{"compound": "Cr2Pd2C", "space_group": "R-3m", "method": "r2SCAN", "unscreened plasma frequency [eV]": 3.35, "RMS Fermi velocity [×10⁵ m/s]": 2.73, "product of resistivity and mean free path [×10⁻¹⁶ Ω m²]": 13.4, "lowest plasma frequency ωp [eV]": 1.71, "max. plasma freq. [eV]": 3.92, "ρ0λ along the best axis [×10⁻¹⁶ Ω m²]": 9.98}
{"compound": "C₁₂H₁₄Cl₂N₂OS", "space_group": "P1̄, No. 2", "method": "r²SCAN+rVV10", "minimum hydrogen–nitrogen bond distance d_min [Å]": 1.02, "minimum carbon–hydrogen bond distance d_min [Å]": 1.08, "minimum carbon–oxygen bond distance d_min [Å]": 1.23, "minimum carbon–nitrogen bond distance d_min [Å]": 1.34, "nearest-neighbour C–C distance [Å]": 1.38, "minimum carbon–sulfur bond distance d_min [Å]": 1.67}
{"compound": "La₄Rh₃Au", "space_group": "Pmm2, No. 25", "method": "r2SCAN", "heat of formation [eV per atom]": -0.80}
{"compound": "TiGaAl", "space_group": "I4₁/amd, No. 141", "method": "r2SCAN", "unscreened free-electron (Drude) plasma energy [eV]": 3.54, "unscreened plasma energy (minimum over polarisation directions) [eV]": 3.09, "lowest plasmon excitation energy [eV]": 16.22, "absorptance averaged over the solar spectrum in the opaque limit [%]": 44, "daylight transmittance of a 10 nm film [%]": 22, "hyperbolic bandwidth [eV]": 0.00}
{"compound": "Nb₆GaSb", "space_group": "Pm3̄, No. 200", "method": "r2SCAN", "average Bader volume per Nb atom [Å3]": 17.0, "average Bader volume per Ga atom [Å3]": 18.1, "average Bader volume per Sb atom [Å3]": 22.7}
{"compound": "ZnFeSnF6", "space_group": "C2", "method": "r²SCAN+U", "Fe-projected spin moment magnitude from a calculation with spin-orbit coupling [Bohr magnetons]": 3.42, "total spin moment (SOC included) [μB per formula unit]": 4.00}
{"compound": "FrAgF₃", "space_group": "I4/mcm, No. 140", "method": "r2SCAN", "minimum silver–fluorine bond distance d_min [Å]": 2.07, "minimum francium–fluorine bond distance d_min [Å]": 3.18}
{"compound": "RbTbCdBr₆", "space_group": "P3̄1c, No. 163", "method": "r²SCAN+rVV10 shifted to the HSE06 gap", "remark": "4f levels left out", "energy at which direct absorption first reaches 1 per micrometre [eV]": 4.71, "calculated energy difference ΔE (absorption onset minus band gap) [eV]": 0.05, "energy at which direct absorption first reaches 10 per micrometre [eV]": 5.06, "coefficient of direct absorption for 589 nm light [per μm]": 0.00, "photovoltaic efficiency limit of a 0.5 μm film from direct optical transitions [%]": 0.0}
{"compound": "ScGeTe₃", "space_group": "P2₁/m, No. 11", "method": "r²SCAN+rVV10", "scandium 3d occupation number per atom": 1.7, "Sc 3d-band center vs. EF (occupied states) [eV]": -1.88, "germanium 4s occupation number per atom": 1.7, "Ge 4s-band center vs. EF (occupied states) [eV]": -7.59, "germanium 4p occupation number per atom": 2.2, "tellurium 5s occupation number per atom": 1.8}
{"compound": "Ac₂ZrN₂S₂", "space_group": "I4/mmm, No. 139", "method": "r2SCAN", "valence-band hole effective mass within the ab plane [m_e]": 0.32, "effective hole mass along the crystallographic c axis [m_e]": 9.4}
{"compound": "SrSn₆Bi₂", "space_group": "C2/m, No. 12", "method": "r²SCAN+rVV10", "modulus of the bismuth nuclear quadrupole coupling e²Qq/h [MHz]": 319, "frequency of the uppermost Bi NQR line [MHz]": 50.9}
{"compound": "CaS₃O₁₀", "space_group": "P2₁/c, No. 14", "method": "r2SCAN", "cell volume per atom [Å³/atom]": 13.8}
{"compound": "Y₄GaGeN", "space_group": "Cmcm, No. 63", "method": "r2SCAN", "modulus of the germanium nuclear quadrupole coupling e²Qq/h [MHz]": 27.2, "frequency of the uppermost Ge NQR line [MHz]": 4.53, "Vzz(N) [×10²¹ V/m²]": 3.97, "(Vxx − Vyy)/Vzz at the N site": 0.00, "modulus of the nitrogen nuclear quadrupole coupling e²Qq/h [MHz]": 1.96, "frequency of the uppermost N NQR line [MHz]": 1.47}
{"compound": "Sr₄RhTi₃O₁₂", "space_group": "C2/m, No. 12", "method": "r2SCAN", "magnetic moment per atom [μ_B/atom]": 0.05}
{"compound": "LaAg2PuO2Se2", "space_group": "P4mm", "method": "r2SCAN", "cell volume per atom [Å³/atom]": 19.6}
{"compound": "PrAgPb", "space_group": "P63mc", "method": "r2SCAN", "mean Bader charge on praseodymium atoms [e]": 1.48, "mean Bader charge on silver atoms [e]": -0.63, "mean Bader charge on lead atoms [e]": -0.85}